DFT results

formula  symmetry  measured  theory  result
Li8LaSi4  I4/mmm  -  GGA-PBE  density ρ 2.39 g/cm^3; E_hull (compound itself excluded from the hull) 142 meV/atom; E_coh 2.94 eV atom⁻¹; density of states at the Fermi level 0.52 per eV per atom
NiAl2GeO6  R3  -  r2SCAN+U  mean atomic volume 9.0 Å3/atom
ScTeCl  P63mc  -  GGA-PBE  mean atomic volume 32.7 Å3/atom
BeCN2  P63/mmc  -  r2SCAN+rVV10  magnetization M 0.00 Bohr magnetons per atom
LiH6AsO6  P31c  -  r2SCAN+rVV10  density ρ 3.06 g/cm^3; E_hull (compound itself excluded from the hull) 6 meV/atom; E_coh 3.87 eV atom⁻¹
NaIr3B2  P6/mmm  -  r2SCAN meta-GGA  heat of formation -0.33 eV atom⁻¹
TiFeH6  P63mc  -  GGA-PBE  computed band-gap energy 1.29 eV
Eu2WO2N2  I4/mmm  -  r2SCAN+rVV10  density ρ 9.52 g/cm^3; E_coh 6.18 eV atom⁻¹; density of states at the Fermi level 0.64 per eV per atom
TlCaBr3  Pnma  -  r2SCAN+rVV10  density ρ 4.93 g/cm^3; E_hull (compound itself excluded from the hull) 14 meV/atom; E_coh 3.57 eV atom⁻¹
Ag2SiS3  Cmc21  Ag2SiS3 (monoclinic, P21/c): density 4.3988 g/cm³ (calculated from X-ray cell)  r2SCANh  computed smallest valence-to-conduction band separation at the same k-point 2.84 eV; density ρ 4.41 g/cm^3; E_hull (compound itself excluded from the hull) 11 meV/atom
Ti3In  I4/mmm  -  r2SCAN meta-GGA  shear modulus 58 GPa; Young's modulus (Y) 147 GPa
Ar4CsKSe  P-6m2  -  HSE06 hybrid DFT  computed band-gap energy 2.51 eV